{"formula": "germanium", "case": "(311) surface, 3.5 Å layer with hydrogen surface passivation", "xc": "PBE", "z_max − z_min of the non-H nuclei in the slab [Å]": 2.081, "d_min (non-H atoms only) [Å]": 2.441}
{"formula": "SiGe", "sg": "Pmma", "case": "(001) surface, 16.8 Å film, hydrogen-capped", "xc": "PBE", "z_max − z_min of the non-H nuclei in the slab [Å]": 15.28, "d_min (non-H atoms only) [Å]": 2.388}